{"formula": "ZrK₂CsCl₈", "sg": "P2/m, monoclinic", "xc": "r2SCAN+rVV10", "DOS effective mass m_d* of the conduction band [m_e]": 3.6, "effective density of states for electrons at T = 300 K [cm^-3]": 1.7e+20, "energy separation to the next conduction band of the same spin [eV]": 2.17, "hole eff. mass [m_e]": 0.17, "effective hole mass for density of states calculations [m_e]": 3.5, "N_v at 300 K [cm^-3]": 1.6e+20}